| Crystal | Symmetry | System | Functional | Remark | Result |
|---|---|---|---|---|---|
| tetragonal TiPbO3 | - | Pt_Ti | HSE06 | - | nearest-neighbour distance dNN of Pt (neighbour: O), charge +1 1.87 angstrom; distance of the Pt atom from the lattice site, charge +1 0.43 angstrom; nearest-neighbour distance dNN of Pt (neighbour: O), charge 0 1.96 angstrom; distance of the Pt atom from the lattice site, charge 0 0.37 angstrom; nearest-neighbour distance dNN of Pt (neighbour: O), charge -2 2.00 angstrom; distance of the Pt atom from the lattice site, charge -2 0.27 angstrom |
| Al2MgO4 spinel | Fd-3m | Pt_Al | DD-RSH-CAM | this charge state isn't settled | nearest-neighbour distance dNN of Pt (neighbour: O), charge +3 1.89 angstrom; distance of the Pt atom from the lattice site, charge +3 0.05 angstrom; nearest-neighbour distance dNN of Pt (neighbour: O), charge +2 1.92 angstrom; distance of the Pt atom from the lattice site, charge +2 0.00 angstrom; nearest-neighbour distance dNN of Pt (neighbour: O), charge +1 1.98 angstrom; distance of the Pt atom from the lattice site, charge +1 0.01 angstrom |
| cubic TiSrO3 | - | Pt_Sr | HSE06 | this charge state isn't settled | nearest-neighbour distance dNN of Pt (neighbour: O), charge +6 1.94 angstrom; distance of the Pt atom from the lattice site, charge +6 0.88 angstrom; nearest-neighbour distance dNN of Pt (neighbour: O), charge +5 1.94 angstrom; distance of the Pt atom from the lattice site, charge +5 0.97 angstrom; nearest-neighbour distance dNN of Pt (neighbour: O), charge +2 1.88 angstrom; distance of the Pt atom from the lattice site, charge +2 1.04 angstrom |
| ferroelectric TaLiO3 | - | Pt_Ta | DD-RSH-CAM | - | nearest-neighbour distance dNN of Pt (neighbour: O), charge 0 1.93 angstrom; distance of the Pt atom from the lattice site, charge 0 0.13 angstrom; nearest-neighbour distance dNN of Pt (neighbour: O), charge -1 1.98 angstrom; distance of the Pt atom from the lattice site, charge -1 0.11 angstrom; nearest-neighbour distance dNN of Pt (neighbour: O), charge -2 2.00 angstrom; distance of the Pt atom from the lattice site, charge -2 0.10 angstrom |